First-principles data

rock-salt magnesia, substitutional Ti impurity at the Mg site (TiMg), +1 charge state with 1 unpaired e⁻ by r²SCAN → on-site IFC of Ti (softest axis) 20.0 eV/Å², on-site force constant of Ti along the intermediate principal axis 22.1 eV/Å², on-site force constant of Ti along the stiffest direction 22.1 eV/Å²